| Compound | Space group | measured | Theory | Remark | Formation enthalpy [eV/atom] |
|---|---|---|---|---|---|
| Zn$_3$CoF$_8$ | C2/m, monoclinic | - | DFT-PBEsol | - | -2.1 |
| Cd$_4$Se$_3$Te | Cm, monoclinic | - | DFT-PBEsol | - | -0.5 |
| TiV5 | Cmmm | - | DFT-HSE06 | doubtful: it includes the strain energy of another functional's geometry | 0.1 |
| La$_5$PbSiO$_{12}$ | C2, monoclinic | - | DFT-PBEsol | - | -2.9 |
| La$_2$Ni$_7$ | R-3m, rhombohedral | La2Ni7 (P63/mmc): formation enthalpy -216 kJ/mol | r2SCAN+rVV10 | doubtful: it includes the strain energy of another functional's geometry | -0.3 |
| Mg$_2$Pd$_3$Sb | P-3m1, trigonal | - | mBEEF | doubtful: it includes the strain energy of another functional's geometry | -0.8 |
| In$_3$BNP$_3$ | Cm, monoclinic | - | vdW-DF2 | - | 0.0 |
| Be$_8$Se$_7$O | P3m1, trigonal | - | DFT-r2SCAN | - | -1.0 |
| Ag3TeSe3F | R3m | - | DFT-HSE06 | - | -0.4 |
| TaNb$_{12}$Sb$_3$ | Pmmm, orthorhombic | - | DFT-PBEsol | - | -0.3 |
| Ti2Sn3S6Se4 | C2/m | - | vdW-DF-cx | - | -0.8 |
| Lu$_2$PdPtSi$_2$ | Pc, monoclinic | - | PET-MAD-S 1.6 (machine-learned potential) | - | -1.1 |
| TiSiSb | P4/nmm | - | PET-OMAD-S (machine-learned potential) | - | -0.6 |
| Rh$_{12}$CoNi$_3$ | P4/mmm, tetragonal | - | SevenNet-l3i5 (machine-learned potential) | - | 0.1 |
| Ta$_5$WC$_6$ | C2/m, monoclinic | - | DFT-r2SCAN | - | -0.6 |
| AgBS$_2$ | P2$_1$, monoclinic | - | DFT (LDA) | doubtful: it includes the strain energy of another functional's geometry | -0.3 |
| Y3Ni2Si2 | Immm | - | DFT-PBEsol | - | -0.7 |
| Y$_3$NbO$_7$ | C222$_1$, orthorhombic | - | DFT-r2SCAN | - | -3.7 |
| LaHS2 | P21/m | - | DFT-PBEsol | - | -1.5 |
| L10 PtHg | - | - | r2SCAN+rVV10 | - | 0.0 |
| Hf2CuIn | I4/mmm | - | r2SCAN+rVV10 | doubtful: it includes the strain energy of another functional's geometry | -0.2 |
| V$_5$S$_4$ | I4/m, tetragonal | - | PET-MAD-S 1.6 (machine-learned potential) | - | -1.0 |
| Hf$_2$TiGe$_2$ | P4/mbm, tetragonal | - | DFT-HSE06 | - | -0.8 |
| A15 W3Si | Pm-3n | - | AM05 | - | -0.1 |